A free-standing (110) slab, 0.47 nm thick, of cubic tantalum carbide (space group Fm-3m, #225) (number of atomic layers N = 3) was studied in RPBE on rescaled r²SCAN geometries (remark: this method missed its lab check on elements' work functions), where its work function equals 4.15 eV.
A free-standing (0001) slab, 1 nm thick, of trigonal Cu2Al3 (space group P-3m1, #164) (10 atomic layers, Al termination top and bottom, bulk-truncated d_12(Al–Cu) = 0.95 Å) was studied in r²SCAN (remark: this method missed its lab check on elements' work functions), where its work function equals 4.23 eV.
An isolated [2-1-10] nanowire with a diameter of 0.6 nm, made of hexagonal Al3Ir (space group P6_3/mmc, #194) (8 atoms/cell, cell formula Al6Ir2) was studied in r²SCAN (remark: this method missed its lab check on elements' work functions), where its work function equals 4.25 eV.
Ir(100) slab with a CH3C adsorbate layer (simulation cell of 1.19 nm² in the surface plane) was studied in rev-vdW-DF2, where its work function (6.7 per nm²) equals 4.06 eV, its mean Bader charge per adsorbate (6.7 per nm²) equals -0.38 e, its work function (7.6 per nm²) equals 3.77 eV, its mean Bader charge per adsorbate (7.6 per nm²) equals -0.34 e, its work function (8.4 per nm²) equals 3.58 eV and its mean Bader charge per adsorbate (8.4 per nm²) equals -0.33 e.
A free-standing 0.81 nm diameter [100] nanowire of Al3Zr (space group I4/mmm) (D023 structure, 12 atoms per repeat, as Al9Zr3) was studied in RPBE on rescaled r²SCAN geometries (remark: this method missed its lab check on elements' work functions), where its work function equals 3.78 eV.
Within rev-vdW-DF2, an adlayer of atomic H on Al/Cu-terminated η2-CuAl(001) (axes b < c < a) (1.23 nm² cell) is found to have a work function (8.1 per nm²) of 5.19 eV and a mean Bader charge per adsorbate (8.1 per nm²) of -0.60 e.
A free-standing (101) slab, 1.27 nm thick, of tetragonal Os2Al3 (space group I4/mmm, #139) (21-atomic-layer slab with two Al-terminated surfaces, each cleaved 0.59 Å above the underlying Al layer) was studied in PBEsol on rescaled r²SCAN geometries (remark: this method missed its lab check on elements' work functions), where its work function equals 3.98 eV.
Within r²SCAN, a free-standing (110) slab, 1.12 nm thick, of cubic tungsten (space group Im-3m, #229) (slab of 5 atomic layers, ordered H adlayer (7 atoms/nm²) on the top surface) (remark: this method missed its lab check on elements' work functions) is found to have a work function (mean of the top and bottom faces) of 4.70 eV.